When substitutional fluorine on the oxygen site complexed with substitutional germanium on the yttrium site in bixbyite Y2O3 (q = -2, 6-fold coordinated Y site, host Y–O bond lengths 2.25–2.33 Å) is calculated with r2SCAN meta-GGA, the Bader charge of Y (one atom 3.6 Å from the defect's centre) is 2.12 e, the Bader charge of Y (one atom 3.9 Å from the defect's centre) is 2.14 e, the Bader charge of O (one atom 4.0 Å from the defect's centre) is -1.46 e, the Bader charge of O (one atom 4.1 Å from the defect's centre) is -1.46 e, the Bader charge of O (one atom 4.3 Å from the defect's centre) is -1.43 e and the Bader charge of Y (mean over 2 atoms 4.5 Å from the defect's centre) is 2.21 e.